Computed values

We ran HSE on Sc4P2SbAsO16 in Immm and found that its density is 4.666 g/cm^3, its average nearest-neighbor distance is 1.805 Å, its unit-cell edge length a is 6.343 Å, its cell length b is 6.675 Å, its lattice parameter c is 11.68 Å and its mean interatomic distance between antimony and its 6 nearest neighbouring atoms is 1.992 Å.
We ran HSE on Pb4Sn2S2Te3Se in Amm2 and found that its density is 7.044 g/cm^3, its average nearest-neighbor distance is 2.908 Å, its unit-cell edge length a is 6.258 Å, its cell length b is 6.258 Å, its lattice parameter c is 19.17 Å and its mean interatomic distance between selenium and its 6 nearest neighbouring atoms is 3.194 Å.